{"compound": "N vacancy with added H near the interface of Si₃N₄ on the polar faces of GaN", "system": "3.9 Å deep in GaN, interface 1, Ga-face (0001) GaN/Si₃N₄", "method": "TASK", "remark": "one site in one model; one charge is only metastable; the same calculation in HSE06 missed its lab check", "energy of the 0/-1 transition level relative to the valence-band edge of GaN [eV]": 3.39}
{"compound": "O vacancy with 2 N in place of 2 O beside it near the interface of Al2O3 on GaN(0001)", "system": "amorphous Al₂O₃ on GaN(0001) (Ga face), interface no. 1, 0.8 Å from the interface into the Al₂O₃", "method": "r2SCAN meta-GGA", "remark": "one site in one model; one charge is only metastable; the defect moves or rebonds away from this site; includes a wider rearrangement of the stack; its depth differs with its charge; the same calculation in HSE06 missed its lab check", "energy of the 0/-1 transition level relative to the valence-band edge of GaN [eV]": 4.79, "energy of the 0/-2 transition level relative to the valence-band edge of GaN [eV]": 3.39}